Cu7Ta2Nb3VO18 [C2/m, #12] by r2SCAN meta-GGA (remark: the magnetic order is undecided) -> net magnetization 0.03 μB per atom
ThPdSn [F-43m] by r2SCAN meta-GGA -> net magnetization 0.00 μB per atom
Ti3Te2O12 [P-31c, #163] by r2SCAN meta-GGA -> net magnetization 0.00 μB per atom
PaSbO4 [Pna2_1, #33] by r2SCAN meta-GGA -> net magnetization 0.00 μB per atom
Mn5O4 [Cm] by r2SCAN meta-GGA -> net magnetization 0.56 μB per atom
Sc2SiSb [Cmcm, #63] by DFT (PBEsol) -> net magnetization 0.00 μB per atom
LiBS2 [I-42d, #122] by r2SCAN meta-GGA -> net magnetization 0.00 μB per atom
Cs3C14 [P-3m1, #164] by r2SCAN+rVV10 -> net magnetization 0.00 μB per atom